PET-OMat-S (machine-learned potential) run on Ba3Mo2O9 (R-3m) finished: lowest optical phonon frequency at Γ (imaginary shown as negative) = -131.4 cm-1
r2SCAN meta-GGA run on NpAl₃ (Pm3̄m, cubic), +3% uniaxial strain along [110] (remark: not the ground state; doubtful) finished: lowest optical phonon frequency at Γ (imaginary shown as negative) = 158.5 cm-1
PET-MAD-S 1.6 (machine-learned potential) run on TaNbN2 (P3m1) finished: lowest optical phonon frequency at Γ (imaginary shown as negative) = 59.21 cm-1
HSE06 hybrid DFT run on LiYRhSb (F-43m) finished: lowest optical phonon frequency at Γ (imaginary shown as negative) = 133.8 cm-1
r²SCAN+D3(BJ) run on CH₃N₃O₂S (P1̄, triclinic) finished: lowest optical phonon frequency at Γ (imaginary shown as negative) = 51.16 cm-1
HSE06 hybrid DFT run on Zr₂PtIr₃Si₄ (P4̄m2, tetragonal) finished: lowest optical phonon frequency at Γ (imaginary shown as negative) = 67.50 cm-1
PET-OMat-S (machine-learned potential) run on Ti₄CrC₂N₃ (R3m, rhombohedral) finished: lowest optical phonon frequency at Γ (imaginary shown as negative) = 119.6 cm-1
MACE-MPA-0 (machine-learned potential) run on Mg6Ni2Ag (P-3m1) finished: lowest optical phonon frequency at Γ (imaginary shown as negative) = 44.65 cm-1
DFT (PBEsol) run on zirconium silicon sulfide (P4/nmm, tetragonal), -3% biaxial strain in the (110) plane, other dimensions held finished: lowest optical phonon frequency at Γ (imaginary shown as negative) = 138.5 cm-1
DFT (PBEsol) run on Al₆PSb₅ (Pmmm, orthorhombic) finished: lowest optical phonon frequency at Γ (imaginary shown as negative) = -70.03 cm-1
PET-OMat-S (machine-learned potential) run on Nb5VRhNi (Pmm2) finished: lowest optical phonon frequency at Γ (imaginary shown as negative) = 117.3 cm-1
r2SCAN meta-GGA run on ScPt₂Cd (P4/mmm, tetragonal) finished: lowest optical phonon frequency at Γ (imaginary shown as negative) = 97.10 cm-1
rVV10 run on C₆H₈N₃S₅Re (P1̄, triclinic) finished: lowest optical phonon frequency at Γ (imaginary shown as negative) = 31.14 cm-1
MACE-MPA-0 (machine-learned potential) run on BaLaN (P4/nmm) finished: lowest optical phonon frequency at Γ (imaginary shown as negative) = 29.16 cm-1
DFT (PBEsol) run on calcium dicarbide (I4/mmm, tetragonal), +4.5% biaxial strain in the (001) plane finished: lowest optical phonon frequency at Γ (imaginary shown as negative) = 160.3 cm-1, direction-averaged optical dielectric constant = 3.956, isotropically averaged refractive index n(λ → ∞) = 1.989, refractive index difference n_e − n_o = 0.281 [measured: unstrained CaC2 (I4/mmm): refractive index 1.75, size of the birefringence 0.05 (at 589 nm)]
r2SCAN meta-GGA run on Cu₄AgAl (C2/m, monoclinic) finished: lowest optical phonon frequency at Γ (imaginary shown as negative) = 108.3 cm-1